Calculated properties

At the PBEsol on HSE06 geometries level, Pd substituting for Mg in MgO (magnesium oxide) (charge 0, spin 1, about Oh symmetry, nucleus: Mg with 6 O at 2.04 to 2.11 Å, 4.24 Å from the atom with the most spin, mean of 6 alike) shows a ²⁵Mg nuclear quadrupole coupling constant of -2.16 MHz and a site spin magnetisation (Voronoi-cell integration) of 0.009 electrons.